Simulation summary

Crystal & Case & Theory & Remark & ⁷¹Ga NMR quadrupolar coupling parameter C_Q [MHz] \\
\hline
amorphous InGaZnO4 & Ga atom (bonded to 4 O; 3.83 Å from the defect) at an O vacancy holding one H (charge +1; as H on metal; the missing O was bonded to 1 In, 1 Ga and 1 Zn; nearest metals Zn at 2.0 Å, Ga at 2.0 Å, In at 2.5 Å, Ga at 2.7 Å and Ga at 3.1 Å) & HSE06 on r2SCAN geometries & such values missed their lab check; a learned potential made the glass & 29.5 \\